Computed values

r2SCAN+rVV10 run on As₃BiO₆ (#18) finished: V/N = 15.8 Å3/atom
r2SCAN+rVV10 run on NiScSi₂ (#63) finished: V/N = 14.6 Å3/atom
r2SCAN+rVV10 run on ordered Cd₀.₅Zn₀.₅P₂ (#20) finished: V/N = 21.2 Å3/atom
DFT (r2SCAN) run on HN₁₆Zr₁₂ (#1), spin-unpolarized finished: V/N = 11.0 Å3/atom